DFT results

Crystal & Case & Functional & Remark & Result \\
\hline
free-standing (101) slab of polar orthorhombic (Pca21) HfO$_{2}$ with 12 cation layers & c-axis polarization, 36 Å² cell, 3 H$_{2}$O added to each surface, 1 H⁺ relocated from the positively poled to the negatively poled surface & r²SCAN+rVV10 & not checked against measurements & mean Bader charge of H2O bound to no cations (at the polarization's negative face) -0.02 e; mean bond length of H2O bound to 1 cation (at the polarization's negative face) 2.23 Å; mean Bader charge of H2O bound to 1 cation (at the polarization's negative face) 0.01 e \\
free-standing (101) slab of polar orthorhombic (Pca21) Hf$_{0.5}$Zr$_{0.5}$O$_{2}$ with 8 cation layers & spontaneous polarization along c, Hf/Zr/Hf/Zr plane sequence, 4 H$_{2}$O/37 Å² adsorbed on each face, 1 H⁺/37 Å² shifted from the + face to the − face & r²SCAN+rVV10 & not checked against measurements & mean Bader charge of H2O bound to no cations (at the polarization's negative face) -0.02 e; mean bond length of H2O bound to 1 cation (at the polarization's negative face) 2.30 Å; mean Bader charge of H2O bound to 1 cation (at the polarization's negative face) 0.00 e \\
free-standing (0001) film of 4 cation layers cut from hexagonal (P-3m1) La2O3 & indexed with a = 3.9 Å, b = 3.9 Å, c = 6.1 Å, (2×2) slab, each surface with 7 adsorbed H$_{2}$O per 53 Å² & r²SCAN+rVV10 & not checked against measurements; the film left that phase as it relaxed, and what it became depends on the search; the phase may yet survive in DFT & mean Bader charge of H2O bound to no cations (at the surface) -0.03 e; mean bond length of H2O bound to 1 cation (at the surface) 2.78 Å; mean Bader charge of H2O bound to 1 cation (at the surface) -0.05 e \\
unsupported (100) nanosheet comprising 8 cationic layers of t-ZrO$_{2}$ (P42/nmc) & orientation given for a 3.6 × 3.6 × 5.2 Å bulk cell, each surface carrying 3 adsorbed H$_{2}$O per 37 Å² & r²SCAN+rVV10 & not checked against measurements & mean Bader charge of H2O bound to no cations (at the surface) 0.00 e; mean bond length of H2O bound to 1 cation (at the surface) 2.29 Å; mean Bader charge of H2O bound to 1 cation (at the surface) 0.01 e \\